DFT-HSE06 run on alpha-aluminium oxide (space group #167), pair made of Ca incorporated on the Al sublattice and H at an interstitial site, charge -1, spin 1/2, about C1 symmetry, nucleus: H with 2 Al at 1.91 to 1.99 Å and 6 O at 1.98 to 2.15 Å, part of the defect and with the most spin (remark: this charge is never the stable one) finished: ¹H Fermi contact coupling = 1404 MHz, T(¹H) (A∥ = A_iso + 2T) = 7.34 MHz, Voronoi atomic spin population ρ = 0.659 electrons, Ns↑ − Ns↓ in the atom's PAW sphere = 0.365 electrons, net p-electron spin within the atom's projector augmented-wave sphere = 0.001 electrons
LAK on r2SCAN geometries run on a-In-Zn-O (cation ratio In:Zn = 1:5), O atom (neighbours Zn at 1.98 Å (which has 4 O), Zn at 2.02 Å (4 O), In at 2.18 Å (5 O), In at 2.34 Å (5 O); 2.62 Å from the defect) at an O vacancy holding one H (charge +1; as H on metal; the missing O was bonded to 2 In and 1 Zn; nearest metals Zn at 2.0 Å, In at 2.1 Å, In at 2.5 Å, Zn at 2.8 Å and Zn at 3.2 Å) (remark: such values missed their lab check; a learned potential made the glass; the sign means little, as η is near 1) finished: NQCC C_Q for ¹⁷O = -2.25 MHz, quadrupolar asymmetry parameter ηQ = 0.87
PBEsol on r2SCAN+rVV10 geometries run on capacitor stack at 0 V (film: wurtzite AlN (0001), both electrodes: Ru (0001)), 8 cation planes thick, hcp Ru strained to fit the film, abrupt single-domain model, with 1/3 N added for each outermost cation at its top interface, polarized away from the top interface (remark: not checked against measurements; sensitive to the k-mesh in the reference capacitor) finished: top-interface CBO shift from the stoichiometric-interface value = -0.48 eV
r2SCAN+rVV10 run on (11-20) face of 4H-SiC terminated by hydrogen, reaction Al(CH3)3(g) + H* → Al(CH3)2* + CH4(g) (exchange with a surface group; the two bonds swap partners) at a surface Si atom, cell area 1.07 nm² (remark: its k-points omit Γ, so the gap may be too wide) finished: energy of the slab's highest occupied state with respect to vacuum prior to reaction = -5.60 eV, E_LUMO of the slab vs. vacuum (before the step) = -1.64 eV, post-reaction HOMO level of the slab relative to E_vac (any gaseous by-product removed) = -5.38 eV
DFT-r2SCAN run on near-interfacial V_O defect containing 2 added H atoms, a-La2O3 on a-HfO2, within non-crystalline HfO2, 0.5 Å from interface no. 1 (remark: one site in one model; a lower structure may be missing; the passivant doesn't stay bonded at the defect; includes a wider rearrangement of the stack; its depth differs with its charge; not checked against measurements) finished: binding energy against dissociation into 2 free H atoms (positive = bound), at EF = EV of amorphous La2O3 = 8.77 eV
DFT-HSE06 run on tetragonal lead titanium oxide (space group #99), Er incorporated on the Pb sublattice, atoms exchanged with reservoirs of the pure elements (remark: the guest's 4f shell is frozen; not checked against measurements) finished: defect formation enthalpy with the Fermi energy at midgap = -6.11 eV, favoured charge state with the Fermi energy at the middle of the band gap = 1 e, E_form at the VBM (q = +1) = -7.67 eV, E_form at the VBM (q = 0) = -4.81 eV
CCSD(T)//ωB97X-D3(BJ) run on gas-phase ion-pair formation e⁻ + Ti(NH2)(NMe2) → Ti(NH2)⁻ + NMe2⁺ (rearranged) + e⁻ (remark: not checked against measurements; a structure keeps a stray imaginary mode) finished: thermodynamic threshold (T = 0 K) = 8.68 eV
rev-vdW-DF2 run on W(110), with half a layer of O in threefold hollows (2×1), band of the antisymmetric W-O stretch of O bonded to Si and three W (the lower in wavenumber of 2 such; one mode per cell) at the reacting site after the step SiMe3(NMe2) → SiMe3* + NMe2*, 1.1 nm² cell (remark: such values missed their lab check in r2SCAN+rVV10; the product may have lower forms) finished: harmonic vibrational frequency = 342 1/cm
RPBE//rev-vdW-DF2 run on reaction Si3H8* + Br* → SiH3SiH2SiH2* + HBr* on Si-terminated Mo3Si(110) precovered with 7.4 Br per nm², supercell area of 1.35 nm² (remark: it may split as it lands; the barrier may be too high, as the path starts above the reactants' lowest state; the layer rearranges into a higher form than its reference, and a lower one may exist) finished: activation energy Ea (reference: reactants adsorbed separately) = 3.19 eV
PBEsol + Kubo-Greenwood run on Mo (space group Im-3m), randomly placed F atoms on Mo sites, 6.0 per 100 lattice sites, atoms at rest, averaged over directions (remark: many defects may have changed form on relaxing) finished: residual electrical resistivity = 49.1 μΩ·cm, residual electrical resistivity normalized by defect concentration = 8.2 μΩ cm per % of sites
DFT-r2SCAN run on a-In-Ga-O (cation ratio In:Ga = 1:5), Ga atom (bonded to 6 O; 3.85 Å from the defect) at an O vacancy holding one H (charge +1; as H on metal; the missing O was bonded to 1 In and 2 Ga; nearest metals Ga at 1.7 Å, In at 2.2 Å, Ga at 2.8 Å, Ga at 3.0 Å and Ga at 3.3 Å) (remark: such values missed their lab check; a learned potential made the glass; includes a lasting rearrangement of the glass; the sign means little, as η is near 1) finished: quadrupole interaction constant C_Q of the ⁷¹Ga nucleus = -16.3 MHz, quadrupolar asymmetry parameter ηQ = 0.96
RPBE//rev-vdW-DF2 run on reaction Al(CH3)3* + CuI* → Al(CH3)3I* + Cu* on Al/Cu-terminated θ-CuAl2(101) (remark: this method puts whole depositions too far uphill) finished: reaction energy relative to isolated adsorbed species, without coadsorbate interactions = 0.06 eV